Calculated properties

PET-OMat-S (machine-learned potential) run on InGaAlP3 [Cm] finished: bulk modulus = 72 GPa
r²SCAN run on Au3NbSe3S [R3m, #160], molybdenum dopant on a niobium site (MoNb), substitution level 1/4 finished: net spin moment of the cell = 0.926 μB, largest spin moment on one atom = 0.645 μB
r2SCAN+rVV10 run on WIr3O8 [Cmmm, #65], neutral oxygen-site vacancy (VO) (site 3 of 3), 24-site supercell, all Δμ = 0 relative to the elemental phases (remark: doubtful: it includes the strain energy of another functional's geometry) finished: formation energy = 4.6 eV
HSE06 run on moly disulfide (MoS2), neutral sulfur-site vacancy (VS) in a sheet, with -2.4% equibiaxial in-plane strain applied to a 36-atom cell (remark: doubtful) finished: electron affinity = 4.5 eV
LDA run on MnCoNi2 [Pmmm, #47], (1 1 0) surface, 7.9 Å thick film (remark: not the ground state) finished: mean distance to the nearest neighbour = 2.337 Å, distance between the film's outermost nuclei = 6.071 Å, shortest distance between two atoms = 2.159 Å
PBE run on Ti2PBr [P-6m2, #187] finished: density of states within about 0.2 eV of the Fermi level = 0.628 states/eV per atom, mean Fermi velocity = 2.217 10⁵ m/s, shear modulus (Hill average) = 57.69 GPa, Young's modulus (Hill average) = 140.3 GPa, elastic constant C11 = 142.8 GPa, elastic constant C12 = 53.96 GPa
rSCAN run on cubic cadmium monosulfide [F-43m, #216], (1 1 0) surface, 10.5 Å thick film (remark: doubtful: it includes the strain energy of another functional's geometry) finished: surface energy = 0.5 J/m2
RPBE run on ordered Sn0.5Ge0.5Se0.25Te0.75 [Cm, #8], (0 1 0) surface, 6.5 Å thick film finished: electron affinity = 3.8 eV
PBE run on AlBNP [P3m1, #156], neutral nitrogen-site vacancy (VN), -1% biaxial strain in the (0001) plane of the ordered structure, 36-atom supercell finished: largest shift of a host atom = 0.079 Å
revTPSS run on TaNb3P2N2 [Pm] (remark: doubtful: it includes the strain energy of another functional's geometry) finished: formation energy = -1.0 eV/atom
PBE run on ordered B3Al0.5In0.5P2As2 [P1, #1] (remark: doubtful: the average over energy may be far from the value at the Fermi level itself, and can even change the other way) finished: density of states within about 0.4 eV of the Fermi level = 0.096 states/eV per atom
r²SCAN run on Hf2TiC3 [P-3m1, #164], (10-10) surface, 5.5 Å thick film finished: work function = 3.8 eV
PBEsol run on Cs3Rb3Cl3IBr2 [Cmm2, #35], sulfur dopant on a bromine site (SBr), substitution level 1/6 finished: substitution energy = 3.1 eV
rev-vdW-DF2 run on SnSb2Te4 [R-3m, #166], freestanding sheet, 1 ML finished: ionization energy = 5.1 eV
PBE+D3(BJ) run on tellurium(VI) oxide (TeO3) [C2/m, #12] finished: lattice constant a = 5.220 Å, lattice constant b = 9.033 Å, lattice constant c = 5.082 Å, density = 5.163 g/cm³, mean distance to the nearest neighbour = 1.971 Å, β of the conventional cell = 109.5 °; vs measured: TeO3 (α): density = 5.07 g/cm³
PBEsol run on wurtzite AlN [P63mc], (10-10) surface, 13.5 Å film finished: electron affinity = 3.0 eV; vs measured: AlN (P63mc): electron affinity = 1.9 eV